Calculated properties

When AgIn2Sr [P4/mmm] (+3% [100] uniaxial strain) is calculated with PET-OMat-S (machine-learned potential), the lowest optical phonon at the zone centre (negative if imaginary) is 62.19 cm⁻¹.
When barium antimonate [P-31m] is calculated with PBEsol, the lowest optical phonon at the zone centre (negative if imaginary) is 90.92 cm⁻¹, the mean electronic relative permittivity is 3.488, the long-wavelength refractive index (mean over directions) is 1.868 and the birefringence (extraordinary less ordinary index) is -0.146.
We ran r2SCAN on ordered Ge0.375Si0.625 [Cmm2] and found that its lowest optical phonon at the zone centre (negative if imaginary) is 99.38 cm⁻¹.
We ran r2SCAN on VSiC2 [P3m1] and found that its lowest optical phonon at the zone centre (negative if imaginary) is 115.2 cm⁻¹.
We ran LDA on GeSiS2Se2 [C2] (+0.5% [001] uniaxial strain) and found that its lowest optical phonon at the zone centre (negative if imaginary) is 58.06 cm⁻¹, its mean electronic relative permittivity is 7.143 and its long-wavelength refractive index (mean over directions) is 2.673.
We ran PET-OMat-S+D3(BJ) (machine-learned potential) on HfO2 [P42/nmc] (at 12 GPa) and found that its lowest optical phonon at the zone centre (negative if imaginary) is 118.9 cm⁻¹.
When S [P3121] is calculated with rSCAN, the lowest optical phonon at the zone centre (negative if imaginary) is 93.46 cm⁻¹.
We ran PBE+D3(BJ) on aluminum oxychloride [Pmmn] and found that its lowest optical phonon at the zone centre (negative if imaginary) is 121.7 cm⁻¹, its mean electronic relative permittivity is 3.066 and its long-wavelength refractive index (mean over directions) is 1.751.
We ran r2SCAN on KNbO3 [P4mm] (-2.25% uniaxial strain along [110], other dimensions held) and found that its lowest optical phonon at the zone centre (negative if imaginary) is 48.82 cm⁻¹, its mean electronic relative permittivity is 5.029 and its long-wavelength refractive index (mean over directions) is 2.243. Experiment gives unstrained KNbO3 (Amm2) an electronic permittivity of 4.5 (single crystal, at 1060 nm, square of refractive index at 1.06 um) and a refractive index of 2.21 (single crystal).
When a sheet of CuPbO2 is calculated with PBE, the lowest optical phonon at the zone centre (negative if imaginary) is 132.9 cm⁻¹.
When ordered Sn0.2Si0.8C [R3m] is calculated with PBEsol, the lowest optical phonon at the zone centre (negative if imaginary) is 102.2 cm⁻¹.
We ran GFN1-xTB (tight binding) on ordered Sc0.25Ga0.75N [Pm-3m] (biaxially strained by +0.5% in the (110) plane) and found that its lowest optical phonon at the zone centre (negative if imaginary) is 101.5 cm⁻¹.